First-principles data

- a-InGaZnO4 model prepared by cooling at 3 K/ps, In atom (bonded to 5 O; to 4 O without the defect; 3.46 Å from the defect) at an O vacancy holding one H (charge -1; as H on metal; the missing O was bonded to 3 Ga; nearest metals Ga at 1.9 Å, Ga at 2.4 Å, Ga at 2.5 Å, Ga at 2.7 Å and Zn at 3.4 Å): r²SCAN (remark: such values missed their lab check, which had only other elements; a learned potential made the glass; it may ionize in a larger cell; metals trap two of the electrons, and in HSE06 such forms are almost never as stable as charge +1) indium-115 quadrupolar coupling C_Q 149 MHz, EFG asymmetry parameter η 0.36
- polar orthorhombic ZrO2 (space group 29) with cation-site Er at 6.25% and compensating O vacancies on 1.56% of the O sublattice, stress-free, single Zr30Er2O63 special quasirandom structure, collective polarization reversal through the Pbcm intermediate with oxygen crossing the cation planes: LDA (remark: not checked against measurements) switching barrier E_b 134.5 meV per formula unit, E_reversed − E_initial (dopants fixed in place) 2.0 meV per formula unit, switched charge density along c divided by two (P_s) 66.6 μC cm⁻²
- α-quartz silicon(IV) oxide, Fe in an interstitial position (Fe_{i}), charge +1, spin 3/2, about C2 symmetry, nucleus: O with 2 Si at 1.61 to 1.63 Å, 2.95 Å from the atom with the most spin, mean of 2 alike: PBEsol on HSE06 geometries isotropic ¹⁷O HFCC 1.45 MHz, uniaxial hyperfine constant b of the oxygen-17 nucleus (A∥ = a + 2b) -0.46 MHz, ¹⁷O quadrupolar coupling constant C_Q -5.13 MHz, spin-up minus spin-down electron count in the atom's Voronoi cell 0.001 electrons
- rutile TiO2 with 2 Sc_Ti and 1 V_O per 8-f.u. cell, lowest-energy configuration found, (001) film under -2% biaxial strain, space group Imm2: r²SCAN+rVV10 (remark: not checked against measurements) strain-induced energy change ΔE from the zero-stress state 24.5 meV per formula unit, mean biaxial stress (negative if compressive) -6.2 GPa
- Si (space group Fd-3m), in tension along [111], other stresses relaxed: r²SCAN true tensile stress σ at ε = 15% 20.6 GPa, true tensile stress σ at ε = 17.5% 21.4 GPa, true tensile stress σ at ε = 20% 21.3 GPa, true tensile stress σ at ε = 22.5% 20.5 GPa
- pristine Ru(0001), reaction Ru(EtCp)(NC4H4) → C11H12NRu* + H* (by C-H scission; Ru(EtCp)(NC4H4) = (ethylcyclopentadienyl)(pyrrolyl)ruthenium) at a full inhibitor layer of acetic acid (bound by AcOH → C2H3O2* + ½ H2; 7.6 per nm²), less one molecule per cell,, A = 1.57 nm², P = 10 Pa: transition-state theory on rev-vdW-DF2//r²SCAN+rVV10 (remark: not checked against measurements; assumes that the H is carried off; the top may be a constrained point on the way into the layer; with estimated vibrations) base-10 logarithm of the per-site net rate in s⁻¹ at 150 °C, assuming no competing reactions -16.4, base-10 logarithm of the per-site net rate in s⁻¹ at 250 °C, assuming no competing reactions -13.6, base-10 logarithm of the per-site net rate in s⁻¹ at 350 °C, assuming no competing reactions -11.6
- AlMe2Cl adsorbed on bare Mo(110), coverage 0.89 per nm², intact: r²SCAN+rVV10 (remark: this method missed its lab check; counts from the monomer, though the vapour can be largely dimers; at best metastable, as a reacted form is lower in r2SCAN+rVV10) binding energy to the surface (negative if bound) -2.30 eV
- amorphous In-Ga-Zn oxide (In:Ga:Zn = 2:1:1), O atom (bonded to 3 In; 3.11 Å from the defect) at an O vacancy holding one H (charge -1; as H on metal; the missing O was bonded to 3 In and 1 Ga; nearest metals In at 1.8 Å, In at 2.4 Å, Ga at 2.6 Å, In at 3.5 Å and In at 3.6 Å): HSE06 on r²SCAN geometries (remark: such values missed their lab check; a learned potential made the glass; it may ionize in a larger cell; metals trap two of the electrons, and in HSE06 such forms are almost never as stable as charge +1; includes a lasting rearrangement of the glass) ¹⁷O QCC (C_Q) 4.90 MHz
- a-InGaZnO (In:Ga:Zn = 1:1:2), In atom (with a share of the trapped electrons; neighbours O at 2.16, 2.17, 2.19, 2.20 and 2.61 Å; nearest metal In at 2.96 Å; 3.96 Å from the defect) at an O vacancy holding one H (charge -1; as H on metal; the missing O was bonded to 1 In, 1 Ga and 2 Zn; nearest metals Zn at 1.9 Å, Zn at 1.9 Å, In at 2.5 Å, Ga at 2.9 Å and In at 3.4 Å): LAK on r²SCAN geometries (remark: such values missed their lab check, which had only other elements; a learned potential made the glass; it may ionize in a larger cell; metals trap two of the electrons, and in HSE06 such forms are almost never as stable as charge +1; includes a lasting rearrangement of the glass) indium-115 quadrupolar coupling C_Q 147 MHz, EFG asymmetry parameter η 0.39
- p-OSG (SiCOH) with 2 CH3 per 3 Si (cell composition Si27C18O45H54), reaction Si-CH3 + NH3 → Si-NH2 + CH4 of one molecule with one Si-CH3 bond, for one representative 1.84 Å Si–C bond, attacked Si coordinated by 3 O and 1 C, leaving C by 3 H and 1 Si, at 109°, 111° and 112° to the breaking bond: r²SCAN on r²SCAN+rVV10 geometries (remark: not checked against measurements; the glass is a bond-switching model) encounter complex energy relative to the infinitely separated molecule and glass -0.24 eV
- B_Si substitutional defect at the coincidence-site interface of tetragonal-phase MoSi2(110) and Ti-terminated TiN(111), substituting at the most open Si lattice site, areal density one solute per 0.71 nm², 4:9 cell matching, rotation angle 0.1°, TiN in-plane strains of 0.9% and 0.6%: r²SCAN (remark: not checked against measurements; an idealized interface, with no sites tried inside the TiN) energy change on moving the solute from a substitutional site in bulk MoSi2 to the segregation site -0.26 eV
- the reaction Ir(C2H4)2(acac)* → Ir(C2H4)(acac)* + C2H4* on Ir(111), acac: acetylacetonate: rev-vdW-DF2 (remark: this method missed its lab check; it probably has a faster way to split; DFT didn't follow the whole path) activation barrier relative to the adsorbed reactant 0.41 eV, energy of the activated complex relative to the reactant in the gas phase -2.07 eV